First-principles data

* reaction IF3(g) + e⁻ → IF2⁺(g) + F(g) + 2e⁻: r2SCAN-D4//ωB97X-D3(BJ) (remark: not checked against measurements) 0 K thermochemical threshold energy 13.01 eV
* electron-impact dissociative attachment of H2CN gas forming HCN and H⁻, parent molecule: methaniminyl radical: CCSD(T)//ωB97X-D3(BJ) (remark: not checked against measurements) 0 K thermochemical threshold energy 0.35 eV
* the gas-phase dissociative electron attachment e⁻ + TeOCl2 → TeCl2 + O⁻: PBE0-D3(BJ)//ωB97X-D3(BJ) (remark: not checked against measurements) 0 K thermochemical threshold energy 2.25 eV
* gas-phase dissociative ionization e⁻ + HNEt2 → CH3CH2NHCH2 + CH3⁺ + 2 e⁻, parent molecule: diethylamine: B2GP-PLYP-D3(BJ)//ωB97X-D3(BJ) (remark: this method's mean absolute error is over its lab check's limit) 0 K thermochemical threshold energy 13.13 eV